DFT results

Crystal; Space group; Case; Functional; Mean electron mass [m_e]
MgHgCd2Se4; I-4, #82; superlattice, 1/1 stacking; r2SCAN meta-GGA; 0.11